Simulation summary

compound, symmetry, system, theory, total energy with respect to the P31m-ordered phase [meV/atom]
SnSiGe2, "P3m1, no. 156", "P3m1 site ordering, fraction of unlike pairs = 25%", PET-OMat-S (machine-learned potential), 0.239